DFT results

Ru$_2$RhNi (P2/m) by LDA (remark: doubtful: the average over energy may be far from the value at the Fermi level itself, and can even change the other way) -> DOS within ~0.2 eV of E$_F$ 1.300 states/eV per atom
MgSi5 (P-6m2) by GGA-PBEsol -> DOS within ~0.2 eV of E$_F$ 0.400 states/eV per atom, ħω_p (directional average) 12.28 eV, in-plane Drude plasma frequency 13.14 eV, Drude plasma energy ħω_p along the c axis 10.35 eV, direction-averaged resistivity scaling figure of merit (ρ$_{0λ}$) 4.906 10⁻¹⁶ Ω m², product of resistivity and electron mean free path in the ab plane 4.427 10⁻¹⁶ Ω m²
TaNbTi2C3 (R3m), on the lattice of TaNbW2C3 by WC -> DOS within ~0.2 eV of E$_F$ 0.480 states/eV per atom
PbGe$_3$ (R3m) by LDA -> DOS within ~0.2 eV of E$_F$ 0.090 states/eV per atom, Voigt–Reuss–Hill shear modulus 34.62 GPa, polycrystalline Young's modulus (Hill) 86.26 GPa, c$_{11}$ 106.2 GPa, c$_{12}$ 32.98 GPa, c$_{13}$ 29.51 GPa
YCu4Zn2 (I4/mmm) by HSE -> DOS within ~0.2 eV of E$_F$ 0.367 states/eV per atom
TiVC (Pmn21) by HSE12+SOC -> DOS within ~0.2 eV of E$_F$ 0.295 states/eV per atom
HfZrO (P3m1), +3.6% shear strain between [0001] and [1-100] by OFR2 -> DOS within ~0.2 eV of E$_F$ 0.271 states/eV per atom, average Fermi velocity 5.678 10⁵ m/s
ordered Sn$_{0.5}$Ge$_{2.5}$C (R3m), ε$_{biax}$ = +0.75% in the (0001) plane by GFN1-xTB (tight binding) -> DOS within ~0.2 eV of E$_F$ 0.143 states/eV per atom, elastic strain energy 1.011 meV per atom, average in-plane stress (σ$_{xx}$ + σ$_{yy}$)/2 (tensile > 0) 0.914 GPa